Compound  System  Theory  Remark  E − Ewz [meV per formula unit]
layered hexagonal (held flat) GaN with La on 8.33% of the cation sites  stress-free, one quasi-random Ga44La4N48 cell  HSE06 on r2SCAN+rVV10 geometries  not checked against measurements  434.6